DFT results

rev-vdW-DF2 run on SiF₃CH₃* → CH₃* + SiF₃* on the Si-terminated (101̄1) surface of hexagonal MoSi₂ finished: d(C–Si) at the transition state for the bond being cleaved = 2.25 angstrom, imaginary frequency of the transition state (magnitude, rigid slab) = 373 cm-1, net Bader charge of the adsorbate at the transition state = -0.33 e, ZPE correction to Ea,fwd = -0.07 eV